{"compound": "TiGe2", "space_group": "No. 139", "method": "DFT (LDA)", "remark": "doubtful: it includes the strain energy of another functional's geometry", "energy relative to the Fddd phase [meV/atom]": 182.5}